Calculated properties

compound & space group & theory & remark & volume [Å³ per atom] \\
\hline
Mg$_2$NbZn$_3$ & P4/mmm, No. 123 & BEEF-vdW & - & 17.3 \\
LaCu$_5$F$_8$ & I$\bar{4}$m2, No. 119 & HSE06 & doubtful: two programs disagree under PBEsol & 15.7 \\